Computed values

## β-Si3N4(10-10) with 4.5 NH2 and 4.5 NH per nm², surface Si atom (bonded to 4 N; 1.7 Å below the surface's top heavy atom; one of 6 alike)
HSE06 ΔSCF on r2SCAN+rVV10 geometries results
remark: its lab check passed, but had no case like this
EB(Si 2p3/2) (E_vac = 0, calibrated to one experimental line): 105.70 eV
Si 2p3/2 core-level shift with respect to the substrate line: 0.11 eV

## amorphous SiO2 with 4.1 OH per nm², reaction O-H* + Hf(NO3)4 → O-Hf(NO3)3* + HNO3 at a full inhibitor layer of acetic acid (bound by AcOH + OH* → C2H3O2* + H2O; 3.4 per nm²), 1.45 nm² cell
r2SCAN+rVV10 results
remark: one patch of a glass that a learned potential made; the slab has a lower form
Bader partial charge on the reacting H atom in the transition-state structure: 0.66 e
Bader partial charge on the reacting Hf atom in the transition-state structure: 2.73 e

## In2O3 (Ia-3) doped with tungsten to 9.5×10²⁰ cm⁻³ (3.12% of the indium sites), periodic array of neutral dopants, site beside 6 O, at the undoped r2SCAN lattice, site symmetry 2, no spin-orbit coupling
TASK on r2SCAN geometries results
remark: not checked against measurements; another form is close in energy, and other methods may prefer it
valence-band shift ΔEv relative to the undoped crystal, aligned at the host cores: -0.058 eV
remaining spectral weight at the top of the valence band: 93 %
W character of the VBM: 0.0 %
valence-band-edge spin splitting ΔEv (minority − majority): 0.005 eV
dopant-induced CB edge shift (host-core reference): -0.030 eV
spectral weight retained by the conduction band edge: 95 %

## O2 molecule at an interstitial site in amorphous InGaZnO with an In:Ga:Zn ratio of 3:2:1, charge -2, as a peroxide ion, with O bonded to Ga at 1.91 Å, and O bonded to Ga at 1.87 Å, In at 2.09 Å
r²SCAN results
remark: a learned potential made the glass
d(O–O): 1.474 Å
largest harmonic vibrational wavenumber with only the defect atoms free to move: 885 1/cm
average Bader effective charge of the O in question: -0.72 e

## CH2CHCH2 on Ir(211) with 3.7 preadsorbed O atoms per nm², 1.09 nm² cell
rev-vdW-DF2 results
q_Bader(ads): 0.05 e
Δφ on adsorption: -0.57 eV
highest-frequency harmonic mode of the adsorbate: 3100 1/cm

## single Cu atom adsorbed on Rh(111)
transition-state theory on r2SCAN+rVV10 with PBEsol's prefactor results
remark: this method missed its lab check on barriers; the slab's magnetism may be an artefact; only a scale, as the barrier is under 3 kT
per-path rate constant for hopping in the lowest-barrier direction at 250 °C: 1.4e+11 s⁻¹
per-path rate constant for hopping in the lowest-barrier direction at 400 °C: 2.5e+11 s⁻¹

## inward diffusion of N at the W(110) surface, 1.8 N atoms/nm², from its most stable site up to 2.15 Å deep to that 2.15 to 4.3 Å deep
rev-vdW-DF2 results
overall barrier height excluding zero-point energy: 1.70 eV
ΔZPE‡: -0.01 eV
pre-exponential factor at 300 °C: 5.6e+12 s⁻¹

## Bi3Se4 (R-3m), r2SCAN structure
r2SCAN+SOC results
remark: without dispersion, so weakly bound layers or chains may lie too far apart
average carrier speed at the Fermi level: 4.39 ×10⁵ m/s

## AlH(CH3)Cl(a) → AlH(CH3)(a) + Cl(a) on IrAl(110)-Al/Ir
harmonic transition-state theory on optB88-vdW//rev-vdW-DF2 results
remark: the same calculation in rev-vdW-DF2 missed its lab check on barriers
log10 of the reaction probability per incident gas molecule at 300 °C: 0.0

## a-Al2O3 with a surface OH coverage of 7.2 per nm², tricarbonyl(1,3-cyclohexadiene)ruthenium adsorbed, 1.11 nm² cell, gas at 10 Pa
transition-state theory on optB88-vdW//r2SCAN+rVV10 results
remark: not checked against measurements; one patch of a glass that a learned potential made; the slab has a lower form
log10 of the fractional coverage of physisorbed or chemisorbed intact molecules in equilibrium with the gas at 250 °C, not counting reactions: -4.8

## fully passivated Ge(100)-2×1 with one OH on each dimer atom along one side of the row and one H on each along the other, band of the antisymmetric Hf-N stretch of N bonded to two C and Hf (mixed with the rock of CH3 bonded to N; one mode per cell) at the reacting site after the step O-H* + Hf(NMe2)4 → O-Hf(NMe2)3* + HNMe2, 1.3 nm² cell
r2SCAN+rVV10 results
remark: not checked against measurements; this method's intensities are noisy on Si and Ge, and weak ones by twofold or more; the product may have lower forms
IR intensity per cell with the field normal to the surface: 0.0 km/mol

## (11-25) twin in TaN (WC prototype)
r²SCAN results
remark: not checked against measurements
ideal work of separation: 3.92 J m⁻²

## amorphous phase of In-Ga-Zn-O with 1:3:6 cation stoichiometry, O atom (neighbours Zn at 1.86 Å (which has 4 O), Zn at 1.90 Å (4 O), Zn at 1.92 Å (4 O)), defect-free, quenched sample 1, 1 eV broadening, energy scale calibrated to ZnO's measured peak
r2SCAN with half a core hole results
remark: such values missed their lab check; a learned potential made the glass
oxygen K-edge photoabsorption onset (defined by σ reaching 0.25 Mb): 531.53 eV
spectral centroid Ec of the oxygen K-edge absorption in the range 528 to 548 eV: 538.68 eV
O K-edge XANES peak energy (peak 1 of 2): 536.8 eV
photon energy of O K-edge absorption peak 2 of 2: 542.5 eV

## clean TiN(100) surface, dicarbonyl(methylcyclopentadienyl)(nitrosyl)molybdenum adsorbed on a full inhibitor layer of acetylacetone (enol) (bound by Hacac → C5H7O2* + ½ H2; 3.4 per nm²), less one molecule per cell,, 1.78 nm² cell
transition-state theory on optB88-vdW//r2SCAN+rVV10 results
remark: not checked against measurements; it binds more strongly between the inhibitors; with estimated vibrations
log10 of the rate coefficient for molecular desorption in s⁻¹ at 150 °C: 10.8
log10 of the rate coefficient for molecular desorption in s⁻¹ at 250 °C: 12.2
log10 of the rate coefficient for molecular desorption in s⁻¹ at 350 °C: 13.1

## the gas-phase dissociation Zn(GeH3)Cl⁺ → Zn(GeH3)⁺ + Cl
ωB97M-V//ωB97X-D3(BJ) results
remark: not checked against measurements
ΔE_diss(0 K): 1.62 eV

## gas-phase reaction AsH2(vinyl) → AsH2 + vinyl
CCSD(T)//PBE0-D3(BJ) results
remark: not checked against measurements
ΔH_diss(298 K) of the bond: 297.9 kJ/mol